Formula; Space group; Functional; Result
monoclinic Ba2CuGaS4; P21/m, no. 11; r²SCAN; "elastic shear modulus 28.8 GPa; Young's modulus E 73.7 GPa; ν 0.28; mass density 4.57 g/cm^3; incompressibility K 54.4 GPa; elastic anisotropy (universal index) 0.61"
monoclinic Pd4Pt5Rh2; C2/m, no. 12; r²SCAN; theoretical VBM–CBM gap 0.00 eV
rhombohedral CCl18Cs2Lu7; R-3, no. 148; r2SCAN+rVV10; net spin moment 0.04 Bohr magnetons per atom
tetragonal AuRhSr4; P4/mmm, no. 123; r²SCAN; bulk modulus K 31 GPa
rhombohedral F6FeY; R-3, no. 148; r2SCAN+U; "C11 33.3 GPa; C12 -22.2 GPa; C13 9.8 GPa; C33 55.8 GPa; C44 32.1 GPa; C14 -16.7 GPa"
tetragonal NbNi12Ti3; P4/mmm, no. 123; r²SCAN; "Im ε_inter at ħω = 0.5 eV 6.3; Im ε_inter at ħω = 0.75 eV 8.4; Im ε_inter at ħω = 1 eV 18; Im ε_inter at ħω = 1.25 eV 43; Im ε_inter at ħω = 1.5 eV 47; Im ε_inter at ħω = 2 eV 51"
LiV3O6(TeO3)2; P-1; r²SCAN; "V 3d orbital occupancy per atom 2.9; band center ε_3d − E_VBM of occupied V states -3.50 eV; Te 5s orbital occupancy per atom 1.4; band center ε_5s − E_VBM of occupied Te states -7.79 eV; Te 5p orbital occupancy per atom 1.8; band center ε_5p − E_VBM of occupied Te states -4.25 eV"
tetragonal AuCu5Pd2; I4/mmm, no. 139; r²SCAN; "elastic shear modulus 53.7 GPa; Young's modulus E 146 GPa; ν 0.35; mass density 11.4 g/cm^3; incompressibility K 167 GPa; elastic anisotropy (universal index) 1.6"